According to HSE06 ΔSCF on r2SCAN geometries, an In vacancy adjacent to an O vacancy in IGZO (P2/m, no. 10) (Ga and Zn ordered in rows, charge -1, on the O site with 1 Zn at 1.98 Å and 3 In at 2.15 to 2.17 Å and the In site with 6 O at 2.15 to 2.21 Å, atom: In with 6 O at 2.06 to 2.32 Å, 3.2 Å from the defect) (remark: such values missed their lab check, which had only other elements) has an indium 3d core-electron binding energy minus its value at the same site in the defect-free lattice of -0.83 eV and an In 3d core-level binding energy shift relative to the average over In sites in the perfect crystal of -0.86 eV.

At the r2SCAN on r2SCAN+rVV10 geometries level, a surface Ru atom (bonded to 9 Ru, and to Cl of the adsorbate; 1.2 Å below the adsorbate-free surface's top heavy atom) beside intact adsorbed SiMe3Cl on Ru(0001)-(2×2) with 0.25 ML of O in hcp sites (coverage 0.99 per nm²) (remark: at best metastable, as a reacted form is lower) shows a ground-state partial charge on Ru from Bader analysis of 0.07 e and a Bader charge on core-ionised Ru, counting the hole's positive charge of -0.21 e.

According to r2SCAN molecular dynamics, one impact of a neutral 25 eV Ar atom on initially bare Si(100), with buckled dimers (p(2×2)), after adding 10.2 Cl per nm² (incident along the normal, aimed at a point 0.1 Å from the middle of the widest gap between the top atoms, on a line that passes 0.29 Å from Cl 1.1 Å below the top and 0.60 Å from Si 3.0 Å below the top, slab at 0 K, depths below the host's highest atom, negative above it) (remark: one trajectory, not a mean) has a substrate kinetic energy Ek at 350.9 fs of 6.64 eV and a substrate kinetic energy Ek at 434.9 fs of 6.60 eV.

At the r2SCAN+rVV10 level, a short-circuited metal-insulator-metal stack (metal: Pt(111), insulator: wurtzite AlN(0001)) (16 cation planes thick, fcc Pt strained to fit the film, abrupt single-domain model) (remark: not checked against measurements; an electrode reconstructed) shows an out-of-plane electric field Ez inside the film (negative if antiparallel to P) of 0.0 MV/cm.

At the HSE06 (partly with r2SCAN force constants) + T-matrix and Boltzmann transport level, As on C's site in 3C-SiC (F-43m) (charge +1, no free-carrier scattering, 1e20 defects/cm³, 300 K, relaxation-time approximation) (remark: the same calculation in r2SCAN missed its lab check on dopants that give free carriers; the defect's scattering is probably a little low; may not be converged in the phonon mesh) shows a phonon frequency at 50% cumulative lattice thermal conductivity of 2.2 THz and a phonon mean free path (MFP) at which cumulative κ reaches 50% of the total of 1700 nm.

At the r2SCAN+rVV10 level, a 4-atom Mo cluster on TiN(111), with a full layer of O in the places of the next N, and H on one O in three (lowest heaped or upright form) (remark: an idealized termination) shows a closest Mo···Mo contact within the cluster of 2.30 Å, a d_min to surface O of 1.99 Å, a Bader net charge on the supported cluster (positive = electron-deficient) of 1.28 e, a net spin magnetization of the cluster by Hirshfeld partitioning of 1.7 μ_B and an energy to detach the cluster from the support with its shape held frozen (positive if bound) of 4.06 eV.

According to harmonic transition-state theory on rev-vdW-DF2, the reaction Cu(hfac)(vtms)* → Cu(CF3C(O)CC(CF3)O)(vtms)* + H* on Al-terminated θ-CuAl2(001) precovered with 5.5 CH3 per nm² (1.83 nm² cell, hfac: hexafluoroacetylacetonate, vtms: vinyltrimethylsilane, SiC5H12) (remark: this method missed its lab check on clean surfaces' barriers; the surface itself rearranges; the layer rearranges into a higher form than its reference, and a lower one may exist; may be too fast, as any rise to the separated fragments isn't counted) has a log10(reaction probability per collision from the gas) at 300 °C, site blocking by the layer ignored of -5.1.

At the harmonic transition-state theory on r2SCAN+rVV10//rev-vdW-DF2 level, the reaction Al(N(CH3)2)(Cp)* → Al(Cp)* + N(CH3)2* on Al-terminated γ-TiAl(110) (remark: the same calculation in rev-vdW-DF2 missed its lab check on barriers; the slab's lower magnetic state isn't used) shows a lg(k_fwd/s⁻¹) at 200 °C of 2.7, a lg(k_fwd/s⁻¹) at 300 °C of 4.6, a lg(k_fwd/s⁻¹) at 400 °C of 5.9 and a common logarithm of the rate constant of the back reaction in s⁻¹ per site, at 300 °C and unit coverages of 6.3.

At the LDA level, an α-In2Se3-type monolayer of In2S3 (at -1% biaxial strain, uniform polarization reversal at fixed lattice) (remark: not checked against measurements) shows a switching barrier of 20.52 meV per 5-atom cell.

According to PBEsol, charge-compensated Sr-doped tetragonal ZrO₂ (P42/nmc) with Sr on 3.12% of cation sites and vacancies on 1.56% of O sites (clamped to the polar phase's (111) plane at 0% biaxial strain, in its own lowest orientation, one quasi-random Zr31SrO63 cell) (remark: the same calculation in r2SCAN+rVV10 missed its lab check) has a relative energy (polar Pca2_1 film = 0) of 17.7 meV per formula unit.

At the PBEsol level, Lu/Ta co-substituted Pca2₁ ZrO₂ (Lu on 6.25% of cation sites, Ta on 6.25% of cation sites) (stress-free, one quasi-random Zr28Lu2Ta2O64 cell, uniform polarization reversal through the tetragonal structure) (remark: the same calculation in r2SCAN+rVV10 missed its lab check; probably an upper bound; real films switch at far lower fields) shows an intrinsic coercive field for forward switching, from the steepest slope of the energy path of 11.4 MV/cm and a backward intrinsic coercive field (maximum-slope estimate from the switching path) of 10.3 MV/cm.

According to HISS, Fe replacing Hf in baddeleyite-type hafnium oxide (net spin 6 μB at charge +2 and 5 μB at charge +1) (remark: the same atoms are lower as another defect; the spin is unsure; such values missed their lab check) has a PL FWHM (0 K, electron capture, initial charge +2) of 0.56 eV.

At the rev-vdW-DF2 level, CH₃C(CH)O* dissociation to CH₃CCH* + O* on the CoAl(110) surface exposing both Al and Co shows a C-O separation at the saddle point for the dissociating bond of 1.80 Å, a ν_imag of the transition state (magnitude, slab frozen) of 398 1/cm, a transition-state net Bader charge of the adsorbate of -1.86 e and a ZPE correction to Ea,fwd of -0.07 eV.

According to rev-vdW-DF2, solid Ti(C16H34N2O2)(OiPr)2 (C16H34N2O2 has SMILES CN(CCN(C)CC([O-])C(C)(C)C)CC([O-])C(C)(C)C) (molecular crystal, space group P-1, 2 formula units per primitive cell) has a mean Ti-O bond length of 1.889 Å, a mean Ti-N bond length of 2.343 Å, a shortest H···H contact between neighboring molecules of 2.19 Å, a shortest intermolecular C···H distance of 2.78 Å and a shortest intermolecular O···H distance of 2.76 Å.

According to rev-vdW-DF2, a V-for-Mo substitution in 4% biaxially tensile-strained freestanding monolayer 2H-MoS₂ (remark: such values missed their lab check) has a (-/0) thermodynamic transition level above the valence band edge of 0.45 eV, a (-/0) thermodynamic transition level below the conduction band edge of 0.45 eV and an absolute (0/-1) transition level (vacuum level = 0) of -5.49 eV.

According to rev-vdW-DF2, the elementary step SiH₂OH* + * → SiH₂* + OH* on W(110) (remark: not checked against measurements) has an energy change of the surface reaction, each species adsorbed on its own of -0.19 eV.

At the r2SCAN+rVV10 level, a cubic ZrO₂ (111) slab model (space group P4̄3m, 5 cation layers, no substrate) (at -6% biaxial strain, bare, held to its symmetry) (remark: not checked against measurements; keeps its phase only while its symmetry is held) shows a polar displacement at the film centre normalised to bulk, projected on the bulk polarisation direction of 10 %.

At the PBE0-D3(BJ) level, the gas-phase reaction TeCl(SMe) → TeCl + SMe shows a d(Te-S) to the leaving ligand in the reactant of 2.326 Å, a Wiberg-Mayer bond order to the leaving group (total) of 1.10, a relaxed stretching force constant of the bond being broken of 225 N/m, a net charge on the dissociating ligand in the undissociated reactant from Bader analysis of -0.21 e and a De (frozen fragment geometries) of 256 kJ/mol.

At the PBEsol on r2SCAN geometries level, Au replacing Ti in titanium trialuminide (I4/mmm, no. 139) (remark: not checked against measurements) shows an E_sol(Au), μ_Au = E_bulk(Au), μ_Ti = E_bulk(Ti) of 1.47 eV.

According to HSE06 on r2SCAN geometries, an In atom (neighbours O at 2.06, 2.11, 2.15, 2.17 and 2.29 Å; nearest metal Ga at 3.15 Å; 2.58 Å from the defect) at an O vacancy (charge +1; the missing O was bonded to 1 In and 2 Ga; nearest metals Ga at 1.5 Å, Ga at 2.5 Å, In at 2.6 Å, In at 3.4 Å and Ga at 3.6 Å) in amorphous InGaO_x (In/Ga = 1/5) (remark: not checked against measurements; a learned potential made the glass; this method's Ga and In couplings were 30 to 70% too small in two measured radicals; the isotropic part lacks core polarization; this form is never the stable one in HSE06) has a ¹¹⁵In Fermi contact hyperfine coupling of 129 MHz, a smallest-magnitude principal value of the ¹¹⁵In hyperfine tensor of 123 MHz, a ¹¹⁵In hyperfine interaction along the principal axis of second-strongest coupling of 124 MHz and a ¹¹⁵In hyperfine coupling tensor principal component (largest in magnitude) of 139 MHz.

At the r2SCAN+rVV10 level, RuCpEt(CO)2 adsorbed on amorphous Si3N4 with 4.3 NH2 and 4.3 NH per nm² (coverage 0.86 per nm², intact) (remark: one small patch, and a learned potential made the glass; the surface is metastable, as it has a lower form; at best metastable, as a reacted form is lower in r2SCAN+rVV10) shows a shortest nonbonded Ru···H distance between adsorbate Ru and surface H of 3.13 Å and a largest change in Ru-C bond length on adsorption of -0.011 Å.

According to harmonic transition-state theory on r2SCAN+rVV10//rev-vdW-DF2, loss of one H atom from adsorbed CH₃O to the surface, forming HCHO* and H*, on Si-terminated Mo₃Si(110) (remark: the same calculation in rev-vdW-DF2 missed its lab check on barriers) has a lg(k_fwd/s⁻¹) at 200 °C of 0.6, a lg(k_fwd/s⁻¹) at 300 °C of 2.6, a lg(k_fwd/s⁻¹) at 400 °C of 4.0 and a common logarithm of the rate constant of the back reaction in s⁻¹ per site, at 300 °C and unit coverages of 9.9.

According to PBE0-D3(BJ)/SMD//B3LYP-D4, the aqueous cleavage of the Ga-O bond of Ga(OH)F(H2O)-OGa(OH)2(H2O) (a cluster model of Ga2O3) by H3PO4 (3 further explicit waters, etchant at 1 mol/L, a path on which the metal first binds the new group) (remark: this method missed its lab check; the change with temperature is unreliable; the metal has fewer neighbors than in many solids, so may react far more easily than its film; the metal may hold too few waters; ωB97M-V's barriers on metals are below measured ones; forms with a further bridge, which can be much lower, were left out) has a log10 of the pseudo-first-order Eyring rate constant per bond in s⁻¹ at 80 °C and 1 mol/L etchant of 6.3 and a log10 of the pseudo-first-order Eyring rate constant per bond in s⁻¹ at 160 °C and 1 mol/L etchant of 7.5.

At the r2SCAN+rVV10 level, the reaction Si-H + HCl → Si-Cl + H2 of one molecule with one Si-H bond in hydrogenated amorphous silicon carbonitride (SiCN:H) with 39% H (modelled as Si36N22C28H54) (at one 1.49 Å bond picked for a low transition state, with the attacked Si bonded to 1 H, 1 N and 2 C, and the leaving H to 1 Si) (remark: barely checked against measurements; the glass is a bond-switching model; probably about 0.2 eV too low, to judge by coupled cluster on molecules) shows a barrier height ΔE‡ relative to the infinitely separated molecule and glass of 0.72 eV and an energy barrier relative to the most stable pre-reaction complex at the bond of 1.11 eV.

At the rev-vdW-DF2 level, ZrCp(NMe2)3 adsorbed on bare Pt(111) (coverage 0.94 per nm², intact) (remark: the same calculation in r2SCAN+rVV10 missed its lab check) shows an adsorption energy (negative if bound) of -2.91 eV.

At the r2SCAN level, an ordered alloy formed by replacing 1 out of every 8 Al atoms with Si in aluminum nitride (P6₃mc, no. 186) (wurtzite structure, neutral Al7SiN8 cell of symmetry P3m1, in tension along [0001], other stresses relaxed) (remark: run without spin, though a magnetic state lies lower at the highest stress) shows a smallest aluminum–nitrogen separation at maximum stress between atoms that were neighbours at zero strain of 1.88 Å, a length of the longest original Al–N bond at the stress maximum of 2.24 Å, a smallest silicon–nitrogen separation at maximum stress between atoms that were neighbours at zero strain of 1.78 Å and a length of the longest original Si–N bond at the stress maximum of 1.88 Å.

According to PBE0-D3(BJ)//ωB97X-D3(BJ), gaseous Cu(acac)2 (name: bis(acetylacetonato)copper) (remark: not checked against measurements; a ground state's spin is unsure) has an adiabatic IP of 7.75 eV.

According to r2SCAN, an O atom (bonded to 2 In and 2 Zn at 1.89 to 2.23 Å) in amorphous 10:1:1 indium-gallium-zinc oxide (defect-free, quenched sample 3) (remark: such values missed their lab check; a learned potential made the glass) has a ¹⁷O quadrupolar coupling constant C_Q of -1.14 MHz and an EFG asymmetry parameter η of 0.81.

At the HSE06 + Boltzmann transport with a constant mean free path level, LaPdCd intermetallic (P6̄2m, no. 189) (r2SCAN structure) (remark: not checked against measurements) shows a transverse orbital magnetoresistance ratio averaged over three axes for field times mean free path of 100 T nm of 3.2 %, a transverse orbital magnetoresistance ratio averaged over three axes for field times mean free path of 1000 T nm of 68 %, a relative resistivity change from orbital motion in a longitudinal magnetic field, averaged over three axes at Bℓ = 100 T nm of 1.5 % and a relative resistivity change from orbital motion in a longitudinal magnetic field, averaged over three axes at Bℓ = 1000 T nm of 28 %.

At the rev-vdW-DF2 level, the surface reaction SiBr₂CH₃_ads → CH₃_ads + SiBr₂_ads on NbSi₂(101̄2), Si termination (remark: this method missed its lab check) shows a forward activation barrier from the adsorbed reactant of 1.02 eV.

At the ωB97M-V//ωB97X-D3(BJ) level, the gas-phase dissociative electron attachment e⁻ + ZrEtCl3 → ZrEtCl2⁻ (rearranged) + Cl (remark: not checked against measurements; a ground state's spin is unsure) shows a thermochemical threshold Eth(0 K) of 4.06 eV.

According to transition-state theory on r2SCAN+rVV10, MoO2Cl2 adsorbed on a full inhibitor layer of acetic acid (bound by AcOH + OH* → C2H3O2* + H2O; 3.4 per nm²) on amorphous SiO₂ with 4.1×10¹⁴ OH/cm² (1.45 nm² cell) (remark: not checked against measurements; one patch of a glass that a learned potential made; the slab has a lower form; with estimated vibrations) has an Arrhenius activation energy for molecular desorption (400 °C) of 0.79 eV, a log10 of the prefactor of molecular desorption in s⁻¹ at 400 °C of 17.8, a 250 °C rate constant for desorption as the intact molecule, as log10(k/s⁻¹) of 10.2, a 400 °C rate constant for desorption as the intact molecule, as log10(k/s⁻¹) of 11.9 and a 550 °C rate constant for desorption as the intact molecule, as log10(k/s⁻¹) of 13.0.